First-principles data

ZrO2:Ce (Pca2₁, Ce on 12.5% of cation sites) ((111) film at -2% biaxial strain, one quasi-random Zr28Ce4O64 cell, single domain, axis 1 the long one and 3 along the polarization as counted from fluorite) was studied in DFT-PBEsol (remark: not checked against measurements), where its clamped-film piezoelectric coefficient d33,f along the film normal equals -4.74 pm/V.
Within DFT-r2SCAN, Gd-doped wurtzite GaN with Gd on 33.3% of cation sites ((0001) film at -3% biaxial strain, one quasi-random Ga32Gd16N48 cell, single domain) (remark: the same calculation in r2SCAN+rVV10 missed its lab check) is found to have a clamped-film piezoelectric coefficient d33,f along the film normal of 2.38 pm/V.
Within DFT-r2SCAN, Lu-doped wurtzite AlN with Lu on 33.3% of cation sites ((0001) film at -1% biaxial strain, one quasi-random Al32Lu16N48 cell, single domain) (remark: the same calculation in r2SCAN+rVV10 missed its lab check) is found to have a clamped-film piezoelectric coefficient d33,f along the film normal of 7.27 pm/V.
Gd/Nb co-substituted Pca2₁ ZrO2 (Gd on 12.5% of cation sites, Nb on 12.5% of cation sites) (stress-free, one quasi-random Zr24Gd4Nb4O64 cell, single domain, axis 1 the long one and 3 along the polarization as counted from fluorite) was studied in DFT-r2SCAN (remark: not checked against measurements), where its d33,f piezo coefficient of a clamped thin film (c-axis direction) equals -8.37 pm/V.
vacancy-compensated In-doped Pca2₁ HfO2, In on 6.25% of cation sites and vacancies on 1.56% of O sites ((111) film at -2% biaxial strain, one quasi-random Hf30In2O63 cell, single domain, axis 1 the long one and 3 along the polarization as counted from fluorite) was studied in DFT-r2SCAN (remark: not checked against measurements), where its clamped-film piezoelectric coefficient d33,f along the film normal equals -2.91 pm/V.
vacancy-compensated Y-doped Pca2₁ Hf0.5Zr0.5O2, Y on 6.25% of cation sites and vacancies on 1.56% of O sites ((111) film at 0% biaxial strain, one quasi-random Hf15Zr15Y2O63 cell, single domain, axis 1 the long one and 3 along the polarization as counted from fluorite) was studied in DFT-PBEsol (remark: not checked against measurements), where its clamped-film piezoelectric coefficient d33,f along the film normal equals -1.79 pm/V.
Within DFT-r2SCAN, wurtzite GaN with La on 8.33% of the cation sites ((0001) film at -3% biaxial strain, one quasi-random Ga44La4N48 cell, single domain) (remark: the same calculation in r2SCAN+rVV10 missed its lab check) is found to have a clamped-film piezoelectric coefficient d33,f along the film normal of 1.22 pm/V.
wz-AlN with O impurities on 6.25% of anion lattice sites, compensated by vacancies on 2.08% of cation lattice sites ((0001) film at -3% biaxial strain, Al47N45O3 cell, single domain) was studied in DFT-PBEsol (remark: the same calculation in r2SCAN+rVV10 missed its lab check), where its clamped-film piezoelectric coefficient d33,f along the film normal equals 2.50 pm/V.
In-doped wurtzite AlN with In on 33.3% of cation sites ((0001) film at 0% biaxial strain, one quasi-random Al32In16N48 cell, single domain) was studied in DFT (LDA) (remark: the same calculation in r2SCAN+rVV10 missed its lab check), where its clamped-film piezoelectric coefficient d33,f along the film normal equals 4.08 pm/V.
Within DFT (LDA), wurtzite AlN with Ca on 8.33% of the cation sites and Hf on 8.33% of the cation sites ((0001) film at +1% biaxial strain, one quasi-random Al40Ca4Hf4N48 cell, single domain) (remark: the same calculation in r2SCAN+rVV10 missed its lab check) is found to have a clamped-film piezoelectric coefficient d33,f along the film normal of 8.74 pm/V.
polar orthorhombic (Pca21) HfO2 with Y on 6.25% of the cation sites and Nb on 6.25% of the cation sites ((001) film at 0% biaxial strain, one quasi-random Hf28Y2Nb2O64 cell, single domain, axis 1 the long one and 3 along the polarization as counted from fluorite) was studied in DFT-PBEsol (remark: not checked against measurements), where its clamped-film piezoelectric coefficient d33,f along the film normal equals -3.67 pm/V.
Within r²SCAN+rVV10, polar orthorhombic (Pca21) ZrO2 with Gd on 6.25% of the cation sites, Ga on 6.25% of the cation sites and compensating vacancies on 3.12% of the O sites (stress-free, one quasi-random Zr28Gd2Ga2O62 cell, single domain, axis 1 the long one and 3 along the polarization as counted from fluorite) (remark: not checked against measurements; functionals disagree widely) is found to have a d33,f piezo coefficient of a clamped thin film (c-axis direction) of -0.07 pm/V.
polar orthorhombic (Pca21) Hf0.5Zr0.5O2 ((111) film at -3% biaxial strain, one quasi-random Hf16Zr16O64 cell, single domain, axis 1 the long one and 3 along the polarization as counted from fluorite) was studied in DFT-PBEsol (remark: not checked against measurements), where its clamped-film piezoelectric coefficient d33,f along the film normal equals -3.89 pm/V.
wurtzite AlN with Ca on 16.7% of the cation sites and Zr on 16.7% of the cation sites ((0001) film at +2% biaxial strain, one quasi-random Al32Ca8Zr8N48 cell, single domain) was studied in r²SCAN+rVV10 (remark: this method missed its lab check), where its clamped-film piezoelectric coefficient d33,f along the film normal equals 12.12 pm/V.
Within DFT-r2SCAN, vacancy-compensated Ba-doped Pca2₁ Hf0.5Zr0.5O2, Ba on 3.12% of cation sites and vacancies on 1.56% of O sites ((001) film at +2% biaxial strain, one quasi-random Zr16Hf15BaO63 cell, single domain, axis 1 the long one and 3 along the polarization as counted from fluorite) (remark: not checked against measurements) is found to have a clamped-film piezoelectric coefficient d33,f along the film normal of -6.84 pm/V.
Within DFT-r2SCAN, Pca21-phase ZrO2 doped with 6.25% Gd and 3.12% Ti (cation-site basis) and containing 1.56% compensating O vacancies (O-site basis) (stress-free, one quasi-random Zr29Gd2TiO63 cell, single domain, axis 1 the long one and 3 along the polarization as counted from fluorite) (remark: not checked against measurements) is found to have a d33,f piezo coefficient of a clamped thin film (c-axis direction) of -5.36 pm/V.
polar orthorhombic (Pca21) ZrO2 ((111) film at -3% biaxial strain, single domain, axis 1 the long one and 3 along the polarization as counted from fluorite) was studied in DFT-r2SCAN (remark: not checked against measurements), where its clamped-film piezoelectric coefficient d33,f along the film normal equals -4.96 pm/V.
polar orthorhombic (Pca21) Hf0.5Zr0.5O2 with Ce on 6.25% of the cation sites ((111) film at +1% biaxial strain, one quasi-random Hf15Zr15Ce2O64 cell, single domain, axis 1 the long one and 3 along the polarization as counted from fluorite) was studied in DFT (LDA) (remark: not checked against measurements), where its clamped-film piezoelectric coefficient d33,f along the film normal equals -1.61 pm/V.
Y-doped wurtzite AlN with Y on 16.7% of cation sites ((0001) film at 0% biaxial strain, one quasi-random Al40Y8N48 cell, single domain) was studied in DFT-PBEsol (remark: the same calculation in r2SCAN+rVV10 missed its lab check), where its clamped-film piezoelectric coefficient d33,f along the film normal equals 7.18 pm/V.
Within r²SCAN+rVV10, polar orthorhombic (Pca21) ZrO2 with Al on 12.5% of the cation sites and F on 6.25% of the anion sites (stress-free, one quasi-random Zr28Al4O60F4 cell, single domain, axis 1 the long one and 3 along the polarization as counted from fluorite) (remark: not checked against measurements; the polar phase is strongly distorted; a more distorted form of the stress-free polar phase is lower) is found to have a d33,f piezo coefficient of a clamped thin film (c-axis direction) of -6.86 pm/V.
Y-doped wurtzite AlN with Y on 8.33% of cation sites ((0001) film at +1% biaxial strain, one quasi-random Al44Y4N48 cell, single domain) was studied in r²SCAN+rVV10 (remark: this method missed its lab check), where its clamped-film piezoelectric coefficient d33,f along the film normal equals 6.21 pm/V.
Y-doped wurtzite Al0.75Sc0.25N with Y on 16.7% of cation sites ((0001) film at +2% biaxial strain, one quasi-random Al28Sc12Y8N48 cell, single domain) was studied in DFT-PBEsol (remark: the same calculation in r2SCAN+rVV10 missed its lab check), where its clamped-film piezoelectric coefficient d33,f along the film normal equals 23.79 pm/V.
La-doped wurtzite Al0.67Sc0.33N with La on 16.7% of cation sites ((0001) film at 0% biaxial strain, one quasi-random Al24Sc16La8N48 cell, single domain) was studied in DFT-r2SCAN (remark: the same calculation in r2SCAN+rVV10 missed its lab check), where its clamped-film piezoelectric coefficient d33,f along the film normal equals 10.11 pm/V.
Within DFT (LDA), La-doped wurtzite Al0.67Sc0.33N with La on 8.33% of cation sites ((0001) film at -1% biaxial strain, one quasi-random Al28Sc16La4N48 cell, single domain) (remark: the same calculation in r2SCAN+rVV10 missed its lab check) is found to have a clamped-film piezoelectric coefficient d33,f along the film normal of 11.14 pm/V.